DFT results

According to r2SCAN, ordered Cs0.5K0.5C2N3 [C2/c, no. 15] has an electron effective mass mn* (density of states) of 0.70 m₀, an effective density of states for electrons at T = 300 K of 1.5e+19 per cm³, an energy distance from the lowest conduction band to the next of 0.45 eV, a hole density-of-states effective mass of 19 m₀, a valence-band effective DOS at 300 K of 2.1e+21 per cm³ and an energy separation ΔE to the next valence band of 0.00 eV.